First-principles data

fourth transition state in the aqueous cleavage of the Si-N bond of Si(NH2)3-N(CH3)SiH3 (a cluster model of SiCN) by HF, 3 further explicit waters, etchant at 1 mol/L, associative path; at this point: Si-N breaks; ωB97M-V/SMD//B3LYP-D4; Wiberg bond index of the Si–N bond to the leaving group 0.19; IAO charge on the central Si atom 1.80 e; leaving-nitrogen IAO charge -0.83 e
second transition state in the aqueous cleavage of the Si-N bond of SiF3-NHSiH3 (a cluster model of silicon nitride) by HF with H3O⁺, 3 further explicit waters, etchant at 1 mol/L, its parts already together, associative path; at this point: H transfer; ωB97M-V/SMD//B3LYP-D4; Wiberg bond index of the Si–N bond to the leaving group 0.64; IAO charge on the central Si atom 2.03 e; leaving-nitrogen IAO charge -1.09 e
second intermediate in the aqueous cleavage of the Si-N bond of Si(SiH3)2(NH2)-NHSiH3 (a cluster model of silicon-rich nitride) by acid hydrolysis with H3O⁺, 3 further explicit waters, etchant at 1 mol/L, associative path; at this point: adduct; ωB97M-V/SMD//B3LYP-D4; Wiberg bond index of the Si–N bond to the leaving group 0.39; IAO charge on the central Si atom 0.93 e; leaving-nitrogen IAO charge -0.93 e; new-bond Si–O Wiberg index 0.73
second intermediate in the aqueous cleavage of the Si-N bond of Si(NH2)2(OH)-NHSiH3 (a cluster model of silicon nitride) by water (helped by NH4⁺), 3 further explicit waters, etchant at 1 mol/L, associative path; at this point: adduct; ωB97M-V/SMD//B3LYP-D4; Wiberg bond index of the Si–N bond to the leaving group 0.42; IAO charge on the central Si atom 1.78 e; leaving-nitrogen IAO charge -0.93 e